formula, space group, functional, result
MnRh2SO8, #10, DFT (r2SCAN), mass per unit volume 6.186 g/cm³; mean distance to the closest neighbouring atom 1.778 Å; length of lattice vector a 4.317 Å; b 5.819 Å; c 4.497 Å; angle between the a and c axes of the conventional cell 90.82 °
Hg2MgO3 (mercury magnesium oxide), #36, DFT (PBEsol), mass per unit volume 8.497 g/cm³; mean distance to the closest neighbouring atom 2.058 Å; length of lattice vector a 10.63 Å; b 6.219 Å; c 5.597 Å; average of the 4 shortest interatomic distances from the Mg site 1.970 Å